Calculated properties

amorphous HfO2 with 6.7 F per nm², F atom (bonded to Mo; one of 3 alike) of intact adsorbed MoF6, coverage 0.84 per nm² by r2SCAN+rVV10 (remark: one small patch, and a learned potential made the glass; the surface is metastable, as it has a lower form; a bond of the surface opens) => F–Mo bond length 1.85 angstrom, Δz above the uppermost heavy atom of the adsorbate-free surface -0.3 angstrom
hydroxylated β-Ga$_{2}$O$_{3}$(010) at a terminal OH coverage of 5.8 nm⁻² and a bridging OH coverage of 5.8 nm⁻², F atom (in F6Mo; bonded to Mo, and to Ga of the surface; accepting an H bond from O; one of 2 alike) of reacted MoF6 (split into F5MoO (with O from the slab, on Ga) and F (on Ga)), coverage 0.73 per nm² by r2SCAN+rVV10 (remark: other products may be lower) => F–Mo bond length 2.12 angstrom, d(F–Ga_surf) 2.10 angstrom, H···A contact length of the accepted hydrogen bond (D = O) 1.86 angstrom, Δz above the uppermost heavy atom of the adsorbate-free surface 0.4 angstrom